Computed values

* Mg2CdZn3O6 (P3m1): DFT-PBEsol elastic constant C13 107.7 GPa, elastic constant C33 298.8 GPa, elastic constant C44 63.02 GPa, Poisson's ratio (Hill average) 0.312, longitudinal speed of sound in a polycrystal 6.527 km/s, transverse speed of sound in a polycrystal 3.412 km/s
* V2IrC (R-3m): DFT-PBEsol elastic constant C13 173.5 GPa, elastic constant C33 573.9 GPa, elastic constant C44 115.5 GPa, Drude plasma energy (mean over directions) 5.353 eV, Drude plasma energy (in the basal plane) 6.181 eV, Drude plasma energy (along c) 3.089 eV
* AgCuSi (#187): DFT-PBEsol elastic constant C13 91.22 GPa, elastic constant C33 151.1 GPa, elastic constant C44 0.91 GPa, Poisson's ratio (Hill average) 0.447
* Ca2LaNbO6 (#148): DFT-PBEsol elastic constant C13 71.96 GPa, elastic constant C33 189.3 GPa, elastic constant C44 56.24 GPa, Poisson's ratio (Hill average) 0.295, longitudinal speed of sound in a polycrystal 6.672 km/s, transverse speed of sound in a polycrystal 3.596 km/s
* LaZnGa2 (#123): DFT-HSE06 elastic constant C13 36.67 GPa, elastic constant C33 118.6 GPa, elastic constant C44 47.58 GPa, Poisson's ratio (Hill average) 0.214, longitudinal speed of sound in a polycrystal 4.250 km/s, transverse speed of sound in a polycrystal 2.565 km/s
* Hf2AgCu (P4mm): DFT-PBEsol elastic constant C13 114.3 GPa, elastic constant C33 181.9 GPa, elastic constant C44 79.46 GPa, Drude plasma energy (mean over directions) 4.643 eV, Drude plasma energy (in the basal plane) 4.875 eV, Drude plasma energy (along c) 4.141 eV
* CrMnAl (I4mm): HISS elastic constant C13 128.6 GPa, elastic constant C33 356.9 GPa, elastic constant C44 147.9 GPa, Poisson's ratio (Hill average) 0.207, longitudinal speed of sound in a polycrystal 8.033 km/s, transverse speed of sound in a polycrystal 4.883 km/s
* HfTaZn2 (P4/mmm): DFT-PBEsol elastic constant C13 114.4 GPa, elastic constant C33 189.1 GPa, elastic constant C44 110.2 GPa, Drude plasma energy (mean over directions) 5.036 eV, Drude plasma energy (in the basal plane) 5.585 eV, Drude plasma energy (along c) 3.698 eV
* YPt2Zn (#123): DFT-PBEsol elastic constant C13 123.8 GPa, elastic constant C33 216.2 GPa, elastic constant C44 33.22 GPa, Drude plasma energy (mean over directions) 5.791 eV, Drude plasma energy (in the basal plane) 5.021 eV, Drude plasma energy (along c) 7.084 eV
* Ba2SrIn (#123): rev-vdW-DF2 elastic constant C13 10.77 GPa, elastic constant C33 16.42 GPa, elastic constant C44 11.99 GPa, Poisson's ratio (Hill average) 0.235, longitudinal speed of sound in a polycrystal 2.513 km/s, transverse speed of sound in a polycrystal 1.480 km/s
* LaNiCuGa (#160): DFT-HSE06 elastic constant C13 49.20 GPa, elastic constant C33 107.4 GPa, elastic constant C44 26.65 GPa, Poisson's ratio (Hill average) 0.320, longitudinal speed of sound in a polycrystal 4.168 km/s, transverse speed of sound in a polycrystal 2.143 km/s
* SrV2PdS8 (P-3): LDA+U elastic constant C13 38.58 GPa, elastic constant C33 75.65 GPa, elastic constant C44 27.61 GPa, Poisson's ratio (Hill average) 0.317, longitudinal speed of sound in a polycrystal 4.508 km/s, transverse speed of sound in a polycrystal 2.335 km/s
* FeCo2PdN (#123): DFT-PBEsol elastic constant C13 140.8 GPa, elastic constant C33 400.1 GPa, elastic constant C44 90.09 GPa, largest spin moment on one atom 2.508 μB, Poisson's ratio (Hill average) 0.299, longitudinal speed of sound in a polycrystal 6.454 km/s
* GaAl2PAs2 (#156): DFT-PBEsol elastic constant C13 38.83 GPa, elastic constant C33 149.5 GPa, elastic constant C44 37.70 GPa, Poisson's ratio (Hill average) 0.263, Vickers hardness (empirical estimate) 6.469 GPa, longitudinal speed of sound in a polycrystal 5.896 km/s
* TiZn2Sn (#123): DFT-HSE06 elastic constant C13 53.78 GPa, elastic constant C33 177.0 GPa, elastic constant C44 61.52 GPa, Poisson's ratio (Hill average) 0.246, longitudinal speed of sound in a polycrystal 5.010 km/s, transverse speed of sound in a polycrystal 2.909 km/s
* MgGeS2 (#166): DFT-PBEsol elastic constant C13 50.23 GPa, elastic constant C33 120.0 GPa, elastic constant C44 53.62 GPa, Poisson's ratio (Hill average) 0.248, longitudinal speed of sound in a polycrystal 6.143 km/s, transverse speed of sound in a polycrystal 3.557 km/s
* Ca4AsSbO (#107): DFT-PBEsol elastic constant C13 27.97 GPa, elastic constant C33 85.88 GPa, elastic constant C44 33.04 GPa, Poisson's ratio (Hill average) 0.220, longitudinal speed of sound in a polycrystal 5.258 km/s, transverse speed of sound in a polycrystal 3.152 km/s
* SnSiS4 (I-4): DFT-PBEsol elastic constant C13 20.22 GPa, elastic constant C33 35.15 GPa, elastic constant C44 21.18 GPa, Poisson's ratio (Hill average) 0.237, longitudinal speed of sound in a polycrystal 3.377 km/s, transverse speed of sound in a polycrystal 1.982 km/s
* W2IrCo (#139): HSE12s elastic constant C13 221.2 GPa, elastic constant C33 572.5 GPa, elastic constant C44 206.9 GPa, Poisson's ratio (Hill average) 0.277, longitudinal speed of sound in a polycrystal 5.546 km/s, transverse speed of sound in a polycrystal 3.080 km/s
* Mg2Zn3Se4Te (#160): DFT-PBEsol elastic constant C13 33.43 GPa, elastic constant C33 98.62 GPa, elastic constant C44 11.95 GPa, Poisson's ratio (Hill average) 0.346, longitudinal speed of sound in a polycrystal 4.104 km/s, transverse speed of sound in a polycrystal 1.994 km/s
* InGaAlP3 (#186): DFT-PBEsol elastic constant C13 39.72 GPa, elastic constant C33 164.2 GPa, elastic constant C44 32.90 GPa, Poisson's ratio (Hill average) 0.277, Vickers hardness (empirical estimate) 6.149 GPa, longitudinal speed of sound in a polycrystal 5.862 km/s
* VPtS2Se2 (#156): rVV10 elastic constant C13 32.39 GPa, elastic constant C33 35.78 GPa, elastic constant C44 16.59 GPa, largest spin moment on one atom 1.241 μB, Poisson's ratio (Hill average) 0.312
* Ti2CoIr2CuGa2 (#115): DFT-PBEsol elastic constant C13 193.8 GPa, elastic constant C33 235.4 GPa, elastic constant C44 108.1 GPa, largest spin moment on one atom 1.072 μB, Poisson's ratio (Hill average) 0.371, longitudinal speed of sound in a polycrystal 5.021 km/s
* Ir2InGa (#123): DFT-PBEsol elastic constant C13 182.0 GPa, elastic constant C33 287.5 GPa, elastic constant C44 80.90 GPa, Drude plasma energy (mean over directions) 6.166 eV, Drude plasma energy (in the basal plane) 5.788 eV, Drude plasma energy (along c) 6.860 eV